crystal  symmetry  system  method  remark  result
pristine molybdenum (110) substrate  -  adsorbed product of the step TiCl3* → TiCl2* + Cl* (earlier: TiCl4 dissociates at its bond to Cl), surface coverage 0.89 nm⁻²  r2SCAN on r2SCAN+rVV10 geometries  the product may have lower forms  work function of the adsorbate-covered surface 4.12 eV
amorphous Al₂O₃ with 7.2 F/nm²  -  reaction Al* + F* + H2(g) → AlH* + HF(g) at a top Al atom (originally bonded to 2 O and 2 F), 1.11 nm² surface cell  HSE06-D3(BJ)//r2SCAN+rVV10  not checked against measurements; one patch of a glass that a learned potential made; the surface is metastable, as it has a lower form  reaction energy ΔE for taking up the ligand 1.63 eV
O in place of N in a stack of (001) monoclinic HfO₂ between (001) TaN electrodes  -  outermost electrode layer at interface 1, site coordinated by 5 Ta, 7.5×10¹³ cm⁻²  r2SCAN meta-GGA  one site in one model; not checked against measurements  E_f(EF,electrode) relative to molecular O₂ and molecular N₂ -1.40 eV
diamond(100)-(2×1), with one H on each dimer atom  -  band of the bend of CH bonded to three C (the higher in wavenumber of 2 such; 24 modes per cell), cell area 1.0 nm²  r2SCAN+rVV10  -  harmonic vibrational frequency (intensity-weighted average) 1237 1/cm; ν̃_harm with H replaced by ²H 1023 1/cm
RhSi  Pnma  free-standing 0.75 nm diameter [010] nanowire, 10 atoms per repeat, as Rh5Si5, 300 K, current along the wire  PBEsol on rescaled r2SCAN geometries  not checked against measurements; functionals differ widely on its moments; its moments gain little, and may vanish with more k-points  ballistic Landauer conductance 3.76 G₀; Sharvin conductance per unit cross section GSh/A 0.664 ×10¹⁵ S/m²; ballistic conductance per area normalized to the bulk value 1.74; conductivity ratio σ/σ_bulk assuming equal, constant relaxation times 1.32
Si  -  interstitial Zr atom (Zrᵢ), charge +1, spin 3/2, about Td symmetry, nucleus: Zr with 10 Si at 2.52 to 2.81 Å, part of the defect and with the most spin  r2SCAN on HSE06 geometries  hardly checked against measurements for such a metal; the orbital term is left out, and may be large; the isotropic part lacks core polarization; in a test radical the isotropic part was over 25% off the all-electron value  Zr-91 spin-dipolar hyperfine constant A_dip (A∥ = A_iso + 2A_dip) 0.00 MHz
gaseous Ru(allyl)(CO)3  -  name: (allyl)tricarbonylruthenium  ωB97M-V without VV10//ωB97X-D3(BJ)  not checked against measurements  mean electronic polarisability at zero frequency 17.6 Å³
a-HfO₂ with a surface OH coverage of 6.7 per nm²  -  MoCl5 adsorbed on a full inhibitor layer of 3-hexyne (bound by hexyne + H* → C6H11*; 2.5 per nm²), 1.19 nm² supercell  transition-state theory on r2SCAN+rVV10  not checked against measurements; one patch of a glass that a learned potential made; the adsorbed precursor is ionized, so this holds only at about one per cell; with estimated vibrations  Ea(molecular desorption, 400 °C) in the Arrhenius rate law 1.03 eV; log10 of the attempt frequency for molecular desorption in s⁻¹ at 400 °C 16.5; log10(k_des/s⁻¹) for molecular desorption at 250 °C 6.6; log10(k_des/s⁻¹) for molecular desorption at 400 °C 8.9; log10(k_des/s⁻¹) for molecular desorption at 550 °C 10.2
N₂* → 2 N* on NH-precovered Rh(111) (7.9 NH/nm²)  -  surface cell area 1.01 nm²  rev-vdW-DF2  this method missed its lab check on clean surfaces' barriers; the layer rearranges into a higher form than its reference, and a lower one may exist  intrinsic activation energy of the surface step, from the adsorbed reactant 3.43 eV; reverse activation energy relative to the separately adsorbed products 1.76 eV; apparent activation barrier, referenced to the gas-phase reactant 3.17 eV; ΔETS relative to the clean surface (gas-phase reference for both) 1.61 eV
a-SiO₂ with a surface OH coverage of 4.1 per nm²  -  reaction [C2H3O2]* + Mo(NtBu)2(NMe2)2 → NMe2* + [C2H3O2]Mo(NtBu)2(NMe2) (Mo(NtBu)2(NMe2)2 = bis(tert-butylimido)bis(dimethylamido)molybdenum) at a full inhibitor layer of acetic acid (bound by AcOH + OH* → C2H3O2* + H2O; 3.4 per nm²), 1.45 nm² supercell, gas pressure 10 Pa  transition-state theory on HSE06-D3(BJ)//r2SCAN+rVV10  not checked against measurements; from a constrained structure, not a true saddle; one patch of a glass that a learned potential made; the slab has a lower form; with estimated vibrations  log10 of the first-order rate constant for reaction of the adsorbed species, in s⁻¹, at 250 °C -2.4
Kr + Pt system (two neutral atoms in free space)  -  lowest-energy electronic solution found, vs. two non-interacting atoms  scalar-relativistic PBE0  not checked against measurements; lacks spin-orbit coupling, which matters here  pair potential V(r) at r = 1.1 Å 143.6 eV; pair potential V(r) at r = 1.2 Å 90.68 eV; pair potential V(r) at r = 1.3 Å 57.59 eV; pair potential V(r) at r = 1.4 Å 36.50 eV; pair potential V(r) at r = 1.5 Å 22.89 eV; pair potential V(r) at r = 1.6 Å 14.08 eV
gaseous SiOF  -  name: fluorooxosilicon  binary-encounter-Bethe (BEB) theory on Hartree-Fock orbitals with an ωB97M-V threshold  -  peak total electron-impact ionisation cross-section 4.91 Å²